DFT results

Crystal  Case  Theory  Remark  Result
InGaZnO4 (amorphous)  reaction Ga-O + HBr → Ga-Br + H-O of one molecule with one Ga-O bond, lowest among the bonds of this kind examined  r2SCAN+rVV10  this method missed its lab check on reaction energies; a learned potential made the glass; the search is unsure in glasses with a metal; includes a lasting rearrangement of the glass  reaction energy ΔE referenced to the isolated molecule and the bare glass, negative if favorable -0.99 eV
the reaction CH3CH(CH2)NCCH3* → CH3C(CH2)NCCH3* + H* on Co/Si-terminated CoSi2(110)  -  RPBE//rev-vdW-DF2  not checked against measurements; the surface itself rearranges  reaction energy with each species adsorbed separately 0.48 eV
the reaction C2H6* → C2H5* + H* on Al-terminated D023-ZrAl3(110)  -  optB88-vdW//rev-vdW-DF2  not checked against measurements  reaction energy with each species adsorbed separately 0.16 eV
otherwise H-passivated Ge(001)-2×1 surface  reaction CH3* + H* → CH4(g) (recombinative desorption) at neighbouring atoms of two dimers in one row (Ge-CH3 and Ge-H), 2.56 nm² surface cell  rev-vdW-DF2//r2SCAN+rVV10  not checked against measurements  overall reaction energy, products separated 0.87 eV; reaction energy to the adsorbed products, before desorption 0.74 eV; E_des (product) 0.14 eV
Si(100)-(2×1), with one F on each dimer atom  etch step (*Si)2(*SiF)SiF + F(g) → (*Si)2SiF2 + *SiF• (F• breaking the Si-Si dimer bond), 1.18 nm² cell  HSE06-D3(BJ)//r2SCAN+rVV10 with a ωB97M-V cluster correction  not checked against measurements  ΔE_rxn (separated reactants → product) -3.94 eV
LaAlO3 (amorphous)  reaction Al-O + H2S → Al-SH + H-O of one molecule with one Al-O bond, local environment of one typical 1.78 Å bond: 4 O around the attacked Al, 2 Al and 2 La around the departing O, with angles of 95°, 100° and 135° to the bond at the latter  r2SCAN+rVV10  this method missed its lab check on reaction energies; a learned potential made the glass; other bonds change too; the search is unsure in glasses with a metal; the molecule falls apart with no barrier; includes a lasting rearrangement of the glass  reaction energy ΔE referenced to the isolated molecule and the bare glass, negative if favorable 2.56 eV
reaction Ti(CH3CH(CH3)O)2* → Ti(CH3CH(CH3)O)* + CH3CH(CH3)O* on Si/Ti-terminated C54-TiSi2(131) (axes a < b < c)  -  rev-vdW-DF2  this method puts whole depositions too far uphill  reaction energy with each species adsorbed separately 0.99 eV
bare tetragonal W2N(001), of the β-Mo2N type  etch step *W + *NH2 + HF(g) → *W-F + NH3(g) (HF turning NH2 into NH3; once the site has reacted with 2 HF), 1.46 nm² surface cell  RPBE//r2SCAN+rVV10  not checked against measurements; its electronic state is in doubt; other bonds change too; the surface is metastable, as it has a lower form  energy of the separated products relative to the separated reactants, at the most favourable site found -0.02 eV
the reaction Al(EtCp)* → Al* + (EtCp)* on Al-terminated NiAl(100)  -  r2SCAN+rVV10//rev-vdW-DF2  this method puts whole depositions too far uphill; an adsorbate's ring lies on the surface, and has nearly left its metal  reaction energy with each species adsorbed separately -1.24 eV
bare Ta(110)  reaction SiH3* → SiH2* + H* (further dissociation; following SiH4 → SiH3* + H*; the grafted Si is bonded to three Ta of the surface), 1.23 nm² cell  r2SCAN+rVV10  not checked against measurements  reaction energy ΔE -0.59 eV; reaction energy into the product at the optimal site identified -1.08 eV
reaction NiCp2* → Ni(Cp)* + (Cp)* on Ni(111)  -  rev-vdW-DF2  this method puts whole depositions too far uphill  reaction energy with each species adsorbed separately -1.81 eV
ScCl3* dissociation into ScCl2* + Cl* on ScSi(010) (Sc/Si termination, c < a < b setting)  -  r2SCAN+rVV10//rev-vdW-DF2  this method puts whole depositions too far uphill  reaction energy with each species adsorbed separately 0.55 eV